{"compound": "4H-SiC", "method": "PBEsol", "mean electron effective mass [electron masses]": 0.35, "observed": "electron mass 0.36 m_e (4H, conductivity)"}